Computed values

With MS2, we obtain for rhombohedral RbScSSe (R3m, No. 160) a volume per atom of 25.9 Å3/atom. With r²SCAN, we obtain for monoclinic ordered Rb<sub>0.5</sub>Li<sub>0.5</sub>O<sub>3</sub> (C2/m, No. 12) a volume per atom of 13.9 Å3/atom.